Crystal & Case & Functional & Remark & Transition level above valence band of amorphous Si4O5N2 (+1/0) [eV] & Transition level below conduction band of amorphous Si4O5N2 (+1/0) [eV] \\
\hline
C interstitial close to the Si(001)/Si$_{4}$O$_{5}$N$_{2}$ interface & 0.7 Å into the Si from interface 2, bonded to 1 H + 3 Si at charge +2, bonded to 3 Si at charge -2 & HSE & one site in one model; the defect moves or rebonds away from this site; this method missed its lab check & 2.51 & 3.49 \\